## Mo3Si (Pm-3n), Cr3Si-type, (001)[110] shear, other stress components relaxed
DFT-PBEsol results
shear stress based on instantaneous area at a shear strain γ of 21%: 20.4 GPa
shear stress based on instantaneous area at a shear strain γ of 24.5%: 21.9 GPa
shear stress based on instantaneous area at a shear strain γ of 28%: 22.5 GPa
shear stress based on instantaneous area at a shear strain γ of 31.5%: 21.9 GPa

## HfN (Fm-3m), shear plane (110), shear direction [1-10], remaining stresses zero
RPBE results
shear stress based on instantaneous area at a shear strain γ of 1.4%: 3.19 GPa
shear stress based on instantaneous area at a shear strain γ of 3.5%: 7.71 GPa
shear stress based on instantaneous area at a shear strain γ of 7%: 14.5 GPa

## TiO2 (I41/amd), anatase, (010)[100] shear, remaining stresses relaxed to zero
RPBE results
remark: past the first instability in r2SCAN
shear stress based on instantaneous area at a shear strain γ of 36.8%: 16.8 GPa

## InP (F-43m), ordered Si-for-P substitution (1 per 8 P sites), charge-neutral In8P7Si cell with F-43m symmetry, sheared on the (111) plane in the [11-2] direction, remaining stresses relaxed to zero
DFT-r2SCAN results
shear stress based on instantaneous area at a shear strain γ of 21%: 3.29 GPa
shear stress based on instantaneous area at a shear strain γ of 24.5%: 3.64 GPa
shear stress based on instantaneous area at a shear strain γ of 28%: 3.93 GPa
shear stress based on instantaneous area at a shear strain γ of 31.5%: 4.17 GPa
shear stress based on instantaneous area at a shear strain γ of 35%: 4.35 GPa
shear stress based on instantaneous area at a shear strain γ of 38.5%: 4.45 GPa

## CoSi2 (Fm-3m), fluorite structure, (110)[001] shear, other stress components relaxed
RPBE results
remark: past the first instability in r2SCAN
shear stress based on instantaneous area at a shear strain γ of 12.2%: 6.82 GPa
shear stress based on instantaneous area at a shear strain γ of 14%: 7.03 GPa
shear stress based on instantaneous area at a shear strain γ of 14.9%: 7.12 GPa
shear stress based on instantaneous area at a shear strain γ of 15.8%: 7.34 GPa
shear stress based on instantaneous area at a shear strain γ of 17.5%: 8.57 GPa
shear stress based on instantaneous area at a shear strain γ of 21%: 11.4 GPa

## AlN (P63mc), ordered O-for-N substitution (1 per 8 N sites), wurtzite, neutral Al8N7O cell (Cm), shear on the (10-10) plane in the [-12-10] direction, other stresses relaxed
DFT-PBEsol results
remark: may be of another magnetic state; the cell distorts with no load, and only one orientation of that was followed
shear stress based on instantaneous area at a shear strain γ of 21%: 14.9 GPa
shear stress based on instantaneous area at a shear strain γ of 22.5%: 15.0 GPa
shear stress based on instantaneous area at a shear strain γ of 24.5%: 14.8 GPa
shear stress based on instantaneous area at a shear strain γ of 28%: 13.6 GPa

## Pd2Al3 (P-3m1), D5₁₃ lattice, sheared in [-12-10] on (0001) with the cell free to relax all other stresses
DFT-PBEsol results
remark: the indices depend on the axes' setting, which may be turned 180° about c from the usual one
shear stress based on instantaneous area at a shear strain γ of 18.4%: 9.27 GPa
shear stress based on instantaneous area at a shear strain γ of 19.2%: 7.36 GPa
shear stress based on instantaneous area at a shear strain γ of 21%: 1.21 GPa

## W (Pm-3n), A15 structure, in shear on (001) along [110], other stresses relaxed
DFT-PBEsol results
remark: past the first instability in r2SCAN
shear stress based on instantaneous area at a shear strain γ of 28%: 20.6 GPa
shear stress based on instantaneous area at a shear strain γ of 31.5%: 21.1 GPa
shear stress based on instantaneous area at a shear strain γ of 35%: 21.8 GPa
shear stress based on instantaneous area at a shear strain γ of 38.5%: 22.8 GPa
shear stress based on instantaneous area at a shear strain γ of 42%: 23.2 GPa
shear stress based on instantaneous area at a shear strain γ of 43.8%: 22.7 GPa